crystal; symmetry; case; functional; remark; result
CaF2; Fm-3m; interstitial Ta; r2SCAN; this charge state isn't settled; "Q_Bader(Ta), q = +5 3.27 e; Q_Bader(Ta), q = +4 2.77 e; Q_Bader(Ta), q = +3 2.23 e; Q_Bader(Ta), q = +2 1.72 e; Q_Bader(Ta), q = +1 1.26 e; Q_Bader(Ta), q = 0 0.51 e"
tetragonal perovskite barium titanium oxide; -; Ta at the Ti position (Ta_Ti); r2SCAN; the perfect host is probably unstable at 0 K; Q_Bader(Ta), q = +1 2.96 e
GeSi3; P-4m2; interstitial Ta, an ordered alloy; r2SCAN; "this charge state isn't settled; may be far off, from a poor partition"; "Q_Bader(Ta), q = +2 0.97 e; Q_Bader(Ta), q = +1 0.85 e"
zinc-blende indium(III) phosphide; -; interstitial Ta (Ta_i); r2SCAN+rVV10; this charge state isn't settled; "Q_Bader(Ta), q = +5 1.62 e; Q_Bader(Ta), q = +2 1.20 e; Q_Bader(Ta), q = +1 1.07 e"